formula, symmetry, case, functional, remark, result
(010) Ca3 O4 Zn1 surface, "Cm, no. 8", -, r2SCAN meta-GGA, -, γ_surf 0.74 J m-2
Ca8 N5, "F-43m, no. 216", -, r2SCAN meta-GGA, the magnetic order is undecided, maximum atomic magnetic moment μ_max 0.15 μB; net magnetization 0.04 T
A15 Nb3Al, -, -, r2SCAN meta-GGA, -, "r.m.s. velocity on the Fermi surface 2.73 10⁵ m/s; plasma frequency ωp along a 4.36 eV; ωp,b 4.36 eV; c-axis plasma energy ħω_p 4.36 eV"
Rh3CuZn4, I4/mmm, -, r2SCAN meta-GGA, -, shear modulus G 73 GPa; Young's modulus 192 GPa
BaCu9Ge4, I4/mcm, -, r2SCAN meta-GGA, -, CIELAB a* − b* -11.8
O8 Si1 Sn6, "F-43m, no. 216", -, r²SCANh, -, total magnetic moment per atom 0.00 μB per atom
1T-GeI2, -, carriers: electrons, "a model fitted to full electron-phonon transport (PBEsol, on bands fitted to HSE06's, with spin-orbit coupling)", -, "n-type PF_max (averaged over directions, model fitted to full electron-phonon matrix elements) 4.0 μW/(cm K²)"
Ca3 Mg1 Te4, "Cmmm, no. 65", -, r²SCAN+rVV10, -, volume 30.6 Å³ per atom